Simulation summary

We ran r2SCAN on V6WAl (Pm-3, cubic) and found that its number of 3d electrons per vanadium atom in filled states is 4.0, its DOS-weighted average of E − EF over occupied V 3d states is -1.44 eV, its number of 5d electrons per tungsten atom in filled states is 5.1, its DOS-weighted average of E − EF over occupied W 5d states is -2.30 eV, its number of 3p electrons per aluminum atom in filled states is 2.6 and its DOS-weighted average of E − EF over occupied Al 3p states is -2.63 eV. When La2Ni3AlGe4 (P-4m2, tetragonal) is calculated with r2SCAN, the number of 5d electrons per lanthanum atom in filled states is 2.3, the DOS-weighted average of E − EF over occupied La 5d states is -2.87 eV, the number of 4f electrons per lanthanum atom in filled states is 0.2, the DOS-weighted average of E − EF over occupied La 4f states is -1.84 eV, the number of 3d electrons per nickel atom in filled states is 8.9 and the DOS-weighted average of E − EF over occupied Ni 3d states is -1.98 eV. When Mn4GeAs3 (Pmm2, orthorhombic) is calculated with r2SCAN, the number of 3d electrons per manganese atom in filled states is 5.6, the DOS-weighted average of E − EF over occupied Mn 3d states is -3.30 eV, the number of 4s electrons per germanium atom in filled states is 1.6, the DOS-weighted average of E − EF over occupied Ge 4s states is -8.84 eV, the number of 4p electrons per germanium atom in filled states is 3.2 and the DOS-weighted average of E − EF over occupied Ge 4p states is -3.01 eV. When C36H20F4N10O8 (P-1, triclinic) is calculated with r2SCAN+rVV10, the number of 2p electrons per carbon atom in filled states is 2.5, the occupied C 2p band center relative to the valence band maximum is -6.38 eV, the number of 1s electrons per hydrogen atom in filled states is 0.6, the occupied H 1s band center relative to the valence band maximum is -7.34 eV, the number of 2p electrons per oxygen atom in filled states is 4.3 and the occupied O 2p band center relative to the valence band maximum is -5.13 eV. We ran r2SCAN on La2PdAu3Ga4 (P-4m2) and found that its number of 5d electrons per gold atom in filled states is 9.5, its DOS-weighted average of E − EF over occupied Au 5d states is -5.29 eV, its number of 4s electrons per gallium atom in filled states is 1.2, its DOS-weighted average of E − EF over occupied Ga 4s states is -6.58 eV, its number of 4p electrons per gallium atom in filled states is 2.3 and its DOS-weighted average of E − EF over occupied Ga 4p states is -2.99 eV. When TlPb2SbO6 (C2/c) is calculated with r2SCAN, the number of 6s electrons per thallium atom in filled states is 0.8, the occupied Tl 6s band center relative to the valence band maximum is -5.88 eV, the number of 6p electrons per thallium atom in filled states is 0.8, the occupied Tl 6p band center relative to the valence band maximum is -4.25 eV, the number of 6s electrons per lead atom in filled states is 1.8 and the occupied Pb 6s band center relative to the valence band maximum is -5.34 eV. When Cs2KSb (P63/mmc, hexagonal) is calculated with r2SCAN+rVV10, the number of 5p electrons per cesium atom in filled states is 6.0, the occupied Cs 5p band center relative to the valence band maximum is -9.84 eV, the number of 3p electrons per potassium atom in filled states is 6.0, the occupied K 3p band center relative to the valence band maximum is -14.91 eV, the number of 5s electrons per antimony atom in filled states is 1.8 and the occupied Sb 5s band center relative to the valence band maximum is -7.19 eV. When BaPdCuSi2 (I-4m2) is calculated with r2SCAN, the number of 5p electrons per barium atom in filled states is 6.0, the DOS-weighted average of E − EF over occupied Ba 5p states is -12.87 eV, the number of 4d electrons per palladium atom in filled states is 9.3, the DOS-weighted average of E − EF over occupied Pd 4d states is -3.49 eV, the number of 3d electrons per copper atom in filled states is 9.7 and the DOS-weighted average of E − EF over occupied Cu 3d states is -3.14 eV. We ran r2SCAN on YAu3 (Pmmn, orthorhombic) and found that its number of 4d electrons per yttrium atom in filled states is 2.2, its DOS-weighted average of E − EF over occupied Y 4d states is -3.15 eV, its number of 5d electrons per gold atom in filled states is 9.7 and its DOS-weighted average of E − EF over occupied Au 5d states is -4.60 eV. We ran r2SCAN+rVV10 on C6H8ClCuN2 (C2/c, monoclinic) and found that its number of 2p electrons per carbon atom in filled states is 2.6, its occupied C 2p band center relative to the valence band maximum is -6.10 eV, its number of 3p electrons per chlorine atom in filled states is 5.7 and its occupied Cl 3p band center relative to the valence band maximum is -2.91 eV. When SrCaSn(PO4)2 (P21/m, monoclinic) is calculated with r2SCAN, the number of 2p electrons per oxygen atom in filled states is 5.1 and the occupied O 2p band center relative to the valence band maximum is -2.61 eV. When C13H14AgBF4N2S2 (P-1, triclinic) is calculated with r2SCAN+rVV10, the number of 4d electrons per silver atom in filled states is 9.8, the occupied Ag 4d band center relative to the valence band maximum is -2.27 eV, the number of 2p electrons per boron atom in filled states is 0.8, the occupied B 2p band center relative to the valence band maximum is -6.63 eV, the number of 2p electrons per carbon atom in filled states is 2.8 and the occupied C 2p band center relative to the valence band maximum is -5.25 eV. We ran r2SCAN on MgAg2Ga2 (I4/mmm, tetragonal) and found that its number of 4d electrons per silver atom in filled states is 9.8, its DOS-weighted average of E − EF over occupied Ag 4d states is -5.42 eV, its number of 4s electrons per gallium atom in filled states is 1.2, its DOS-weighted average of E − EF over occupied Ga 4s states is -6.41 eV, its number of 4p electrons per gallium atom in filled states is 2.4 and its DOS-weighted average of E − EF over occupied Ga 4p states is -3.79 eV. When La2Pt4InSi3 (P-4m2) is calculated with r2SCAN, the number of 5d electrons per lanthanum atom in filled states is 2.1, the DOS-weighted average of E − EF over occupied La 5d states is -2.90 eV, the number of 4f electrons per lanthanum atom in filled states is 0.2, the DOS-weighted average of E − EF over occupied La 4f states is -2.35 eV, the number of 5d electrons per platinum atom in filled states is 8.9 and the DOS-weighted average of E − EF over occupied Pt 5d states is -3.97 eV. We ran r2SCAN+rVV10 on C4H3KO4 (Pbcm, orthorhombic) and found that its number of 2p electrons per oxygen atom in filled states is 4.7 and its occupied O 2p band center relative to the valence band maximum is -2.68 eV. We ran r2SCAN on La6CoAg2N (P21/c, monoclinic) and found that its number of 5d electrons per lanthanum atom in filled states is 2.1, its DOS-weighted average of E − EF over occupied La 5d states is -1.56 eV, its number of 4f electrons per lanthanum atom in filled states is 0.2, its DOS-weighted average of E − EF over occupied La 4f states is -1.51 eV, its number of 3d electrons per cobalt atom in filled states is 8.0 and its DOS-weighted average of E − EF over occupied Co 3d states is -1.64 eV. We ran r2SCAN on Hf2Pd5Pt (Pbam) and found that its number of 5d electrons per hafnium atom in filled states is 2.7, its DOS-weighted average of E − EF over occupied Hf 5d states is -4.40 eV, its number of 4d electrons per palladium atom in filled states is 9.2, its DOS-weighted average of E − EF over occupied Pd 4d states is -4.29 eV, its number of 5d electrons per platinum atom in filled states is 9.0 and its DOS-weighted average of E − EF over occupied Pt 5d states is -4.56 eV. We ran r2SCAN on Sc3Ni4Zn4 (Immm, orthorhombic) and found that its number of 3d electrons per scandium atom in filled states is 2.0, its DOS-weighted average of E − EF over occupied Sc 3d states is -2.13 eV, its number of 3d electrons per nickel atom in filled states is 9.0, its DOS-weighted average of E − EF over occupied Ni 3d states is -1.91 eV, its number of 3d electrons per zinc atom in filled states is 9.9 and its DOS-weighted average of E − EF over occupied Zn 3d states is -7.39 eV. When Zr3Fe3GaGe2 (P-62m, hexagonal) is calculated with r2SCAN, the number of 4d electrons per zirconium atom in filled states is 3.2, the DOS-weighted average of E − EF over occupied Zr 4d states is -2.17 eV, the number of 3d electrons per iron atom in filled states is 6.7, the DOS-weighted average of E − EF over occupied Fe 3d states is -2.60 eV, the number of 4s electrons per gallium atom in filled states is 1.2 and the DOS-weighted average of E − EF over occupied Ga 4s states is -7.25 eV. When C13H11ClN2O2 (P21, monoclinic) is calculated with r2SCAN+rVV10, the number of 2p electrons per nitrogen atom in filled states is 2.7, the occupied N 2p band center relative to the valence band maximum is -5.42 eV, the number of 3p electrons per chlorine atom in filled states is 5.1 and the occupied Cl 3p band center relative to the valence band maximum is -3.30 eV. We ran r2SCAN on MgFeB4 (Cmmm, orthorhombic) and found that its number of 3d electrons per iron atom in filled states is 6.8, its DOS-weighted average of E − EF over occupied Fe 3d states is -2.70 eV, its number of 2p electrons per boron atom in filled states is 2.8 and its DOS-weighted average of E − EF over occupied B 2p states is -4.95 eV. When C10H7ClN4 (P-1, triclinic) is calculated with r2SCAN+rVV10, the number of 2p electrons per carbon atom in filled states is 2.7, the occupied C 2p band center relative to the valence band maximum is -4.83 eV, the number of 1s electrons per hydrogen atom in filled states is 0.7, the occupied H 1s band center relative to the valence band maximum is -5.30 eV, the number of 2p electrons per nitrogen atom in filled states is 3.0 and the occupied N 2p band center relative to the valence band maximum is -5.02 eV. We ran r2SCAN+rVV10 on Ca2PbSnTe4 (P4/mmm) and found that its number of 6s electrons per lead atom in filled states is 1.9, its occupied Pb 6s band center relative to the valence band maximum is -8.10 eV, its number of 6p electrons per lead atom in filled states is 1.9, its number of 5s electrons per tin atom in filled states is 1.9, its occupied Sn 5s band center relative to the valence band maximum is -6.26 eV and its number of 5p electrons per tin atom in filled states is 1.9. When Ca2Zn4Ga3Si (P-4m2, tetragonal) is calculated with r2SCAN, the number of 3p electrons per silicon atom in filled states is 3.4 and the DOS-weighted average of E − EF over occupied Si 3p states is -3.37 eV. We ran r2SCAN on MgTi2FeIr2Al2 (P-4m2, tetragonal) and found that its number of 3d electrons per titanium atom in filled states is 3.0, its DOS-weighted average of E − EF over occupied Ti 3d states is -2.28 eV, its number of 3d electrons per iron atom in filled states is 6.9, its DOS-weighted average of E − EF over occupied Fe 3d states is -1.96 eV, its number of 5d electrons per iridium atom in filled states is 8.1 and its DOS-weighted average of E − EF over occupied Ir 5d states is -3.41 eV. When Na2Bi4O7 (C2/c) is calculated with r2SCAN, the number of 6s electrons per bismuth atom in filled states is 1.6, the occupied Bi 6s band center relative to the valence band maximum is -8.14 eV, the number of 6p electrons per bismuth atom in filled states is 1.6, the occupied Bi 6p band center relative to the valence band maximum is -2.78 eV, the number of 2p electrons per oxygen atom in filled states is 5.0 and the occupied O 2p band center relative to the valence band maximum is -1.87 eV. We ran r2SCAN+rVV10 on Cu9In11Se20 (I-4, tetragonal) and found that its number of 3d electrons per copper atom in filled states is 9.8, its occupied Cu 3d band center relative to the valence band maximum is -2.59 eV, its number of 5s electrons per indium atom in filled states is 1.1, its occupied In 5s band center relative to the valence band maximum is -6.84 eV, its number of 5p electrons per indium atom in filled states is 1.5 and its number of 4p electrons per selenium atom in filled states is 4.6. We ran r2SCAN on TiMn2Pt8 (C2/m, monoclinic) and found that its number of 3d electrons per titanium atom in filled states is 2.7, its DOS-weighted average of E − EF over occupied Ti 3d states is -2.90 eV, its number of 3d electrons per manganese atom in filled states is 5.5, its DOS-weighted average of E − EF over occupied Mn 3d states is -3.10 eV, its number of 5d electrons per platinum atom in filled states is 9.0 and its DOS-weighted average of E − EF over occupied Pt 5d states is -3.55 eV. We ran r2SCAN on Nb2Co3Ga (P63/mmc, hexagonal) and found that its number of 4p electrons per gallium atom in filled states is 2.7 and its DOS-weighted average of E − EF over occupied Ga 4p states is -3.42 eV. We ran r2SCAN on MnNiRhAl (F-43m, cubic) and found that its number of 3p electrons per aluminum atom in filled states is 2.5 and its DOS-weighted average of E − EF over occupied Al 3p states is -3.98 eV. We ran r2SCAN+U on PbCu2(TeO3)2Cl2 (P21, monoclinic) and found that its number of 5s electrons per tellurium atom in filled states is 1.4, its occupied Te 5s band center relative to the valence band maximum is -8.46 eV, its number of 5p electrons per tellurium atom in filled states is 1.9, its occupied Te 5p band center relative to the valence band maximum is -4.32 eV, its number of 3p electrons per chlorine atom in filled states is 5.6 and its occupied Cl 3p band center relative to the valence band maximum is -1.83 eV. When ScNbCu (P4/nmm, tetragonal) is calculated with r2SCAN, the number of 3d electrons per scandium atom in filled states is 1.9, the DOS-weighted average of E − EF over occupied Sc 3d states is -1.61 eV, the number of 4d electrons per niobium atom in filled states is 4.4, the DOS-weighted average of E − EF over occupied Nb 4d states is -1.60 eV, the number of 3d electrons per copper atom in filled states is 9.7 and the DOS-weighted average of E − EF over occupied Cu 3d states is -3.08 eV.